Computed values

the SrMg2Zn2 (100) surface (I4/mmm, no. 139) (film 6.6 angstroms in thickness) was studied in r2SCAN+rVV10, where its density of states within about 0.2 eV of the Fermi energy equals 0.611 states/eV per atom. Within PBEsol, Si-site Ga (site 2 of 3) in SiO2 (C2/m, no. 12) (site fraction 1/12) is found to have a net magnetic moment of the simulation cell (spin only) of 1 μ_B and a maximum local spin moment of 0.147 μ_B. The (11-20) surface of BaPd2Au (R-3m) (6.9 Å film) was studied in SCAN+rVV10, where its density of states within about 0.2 eV of the Fermi energy equals 0.383 states/eV per atom. Mg4IrPdIn2 (P-6m2, no. 187) was studied in r2SCAN, where its density of states within about 0.2 eV of the Fermi energy equals 0.477 states/eV per atom. Within r2SCAN, a neutral vacancy on the H sublattice in a sheet of LiH2N (48 atoms per supercell) is found to have an EA of 3.2 eV. Co-site Be in Heusler MnCo2Si (Fm-3m, no. 225) (site fraction 1/16) was studied in HSE06, where its density of states within about 0.4 eV of the Fermi energy equals 0.182 states/eV per atom, its degree of spin polarisation around EF equals 63.57 %, its net magnetic moment of the simulation cell (spin only) equals 43 μ_B and its maximum local spin moment equals 3.533 μ_B. the Nb4SnC2S (11-20) surface (P-6m2, no. 187) (film 4.9 angstroms in thickness) was studied in PET-OMat-S (machine-learned potential), where its surface energy equals 1.9 J/m². ZnCd4SeS4 (P1) was studied in PBEsol, where its directional harmonic mean hole mass ⟨1/mh*⟩⁻¹ equals 0.279 m_0, its optical transition energy (median) equals 5.377 eV and its alloy formation enthalpy from the I-4 parent compounds ZnCd4Se5 and ZnCd4S5 equals 2.389 meV/atom.